a-SiO2 with a surface OH coverage of 4.1 per nm², reaction O-[C3H9Si]* + MoOF4 → O-MoOF3* + [C3H9Si]F at a full inhibitor layer of (dimethylamino)trimethylsilane (bound by SiMe3(NMe2) + H* → SiC3H9* + C2H7N; 2.8 per nm²), 1.45 nm² cell by optB88-vdW//r2SCAN+rVV10 (remark: not checked against measurements; an unconfirmed saddle; one patch of a glass that a learned potential made; the slab has a lower form) -> saddle-point energy relative to the isolated reactants 0.58 eV, activation barrier from the adsorbed state 1.15 eV